Simulation summary

Within RPBE on rescaled r2SCAN geometries, a free-standing wire, 1.56 nm across and running along [001], of orthorhombic zirconium silicide (ZrSi2) in Cmcm (wire stoichiometry Zr14Si28, 42 atoms in the 1D unit cell, temperature 300 K, axial current flow) (remark: not checked against measurements; partly reconstructed from the ideal cut) is found to have a ballistic conductance of 8.50 G₀, a Sharvin conductance per unit area of 0.339 ×10¹⁵ S/m², a ballistic conductance per unit area relative to bulk of 0.889 and a relative conductivity σ/σ_bulk (constant-τ approximation, same τ for both) of 0.347.
A free-standing wire, 0.44 nm across and running along [10-10], of trigonal tantalum nitride (Ta2N) in P-3m1 (wire stoichiometry Ta4N2, 6 atoms in the 1D unit cell, temperature 300 K, axial current flow) was studied in r2SCAN (remark: not checked against measurements; magnetic here, unlike the bulk, perhaps spuriously; functionals differ widely on its moments), where its conductance in the ballistic limit (Fermi energy shifted by -0.2 eV) equals 1.52 G₀, its conductance in the ballistic limit (Fermi energy shifted by -0.1 eV) equals 0.853 G₀, its conductance in the ballistic limit (Fermi energy shifted by +0.1 eV) equals 0.481 G₀ and its conductance in the ballistic limit (Fermi energy shifted by +0.2 eV) equals 1.89 G₀.
A free-standing wire, 0.61 nm across and running along [100], of orthorhombic rhodium silicide (RhSi) in Pnma (wire stoichiometry Rh6Si6, 12 atoms in the 1D unit cell, temperature 300 K, axial current flow) was studied in r2SCAN (remark: not checked against measurements; magnetic here, unlike the bulk, perhaps spuriously; functionals differ widely on its moments; another spin state competes), where its ballistic conductance equals 2.09 G₀, its Sharvin conductance per unit area equals 0.547 ×10¹⁵ S/m², its ballistic conductance per unit area relative to bulk equals 4.68, its relative conductivity σ/σ_bulk (constant-τ approximation, same τ for both) equals 10.5 and its majority-spin fraction of the ballistic conductance equals 49 %.
Within RPBE on rescaled r2SCAN geometries, a free-standing 1.7 nm diameter [100] nanowire of TaP in I41md (48 atoms per repeat, as Ta24P24, 300 K, current along the wire) (remark: not checked against measurements) is found to have a conductance in the ballistic limit (Fermi energy shifted by -0.2 eV) of 5.43 G₀, a conductance in the ballistic limit (Fermi energy shifted by -0.1 eV) of 5.31 G₀, a conductance in the ballistic limit (Fermi energy shifted by +0.1 eV) of 7.31 G₀ and a conductance in the ballistic limit (Fermi energy shifted by +0.2 eV) of 6.93 G₀.